Simulation summary

tetragonal Nb4Ti in I4/m, tetragonal (at 3 GPa) was studied in r2SCAN meta-GGA, where its volume strain εV equals -1.799 %.

Within r2SCAN meta-GGA, InGaAsSb in P4/mmm (at 1.5 GPa) is found to have a volume strain εV of -2.132 %.

Within GGA-PBEsol, tetragonal InAu2Ti3 in P4/mmm, tetragonal (at 4 GPa) is found to have a volume strain εV of -2.700 %.

rhombohedral Pb2SiC in R3m, rhombohedral (at 1 GPa) was studied in r2SCAN meta-GGA, where its volume strain εV equals -1.718 %.

Within r2SCAN meta-GGA, hexagonal InY3N2 in P63/mmc, hexagonal (at 8 GPa) is found to have a volume strain εV of -6.261 %.

Ba2Sr2Se3Te in I4/mmm (at 2 GPa) was studied in HSE06 hybrid DFT, where its volume strain εV equals -4.662 %.

Within HSE06+D3, trigonal SnHf4S9Se in P3m1, trigonal (at 4 GPa) is found to have a volume strain εV of -10.53 %.

rhombohedral ScGe3O6H3 in R3m, rhombohedral (at 6 GPa) was studied in r2SCAN meta-GGA, where its volume strain εV equals -15.24 %.